Simulation summary

Y3CuAl5 (P-62m) by DFT (PBEsol) (remark: without LO-TO splitting) → ω_max(Γ) 304 1/cm